Calculated properties

antipolar orthorhombic ZrO2 (Pbca) with 3.12% N substitution on the anion sublattice and 1.56% compensating vacancies on the O sublattice (clamped to the polar phase's (001) plane at +2% biaxial strain, in its own lowest orientation, Zr32O61N2 cell) was studied in r2SCAN+rVV10, where its mean Bader charge on Zr atoms equals 2.67 e, its mean Bader charge on O atoms equals -1.35 e and its mean Bader charge on N atoms equals -1.68 e.
The band of the Ti-O stretch of O bonded to Mo and Ti (mixed with the Mo-O stretch of O bonded to Mo and Ti; the higher in wavenumber of 2 such; one mode per cell) at the reacting site after the step MoO2Cl2 → MoO2Cl* + Cl* on clean TiN(100) (1.2 nm² cell) was studied in rev-vdW-DF2 (remark: such values missed their lab check in r2SCAN+rVV10; the product may have lower forms), where its harmonic vibrational wavenumber ν̃ equals 419 cm-1.